Computed values

hybrid DFT (HSE06) gives interstitial O near the interface of SiO2 on 4H-SiC(11-20) (0.6 Å into the amorphous SiO2 from interface 1, bonded to 2 Si at charge +2, bonded to 2 Si at charge -2) (remark: one site in one model; shallow levels aren't counted; its rebonding leaves an atom further out short of a bond; the defect moves or rebonds away from this site; its depth differs with its charge) a stable charge with the Fermi level at the VBM of 4H-SiC of 2 e and a stable charge with the Fermi level at the CBM of 4H-SiC of -2 e.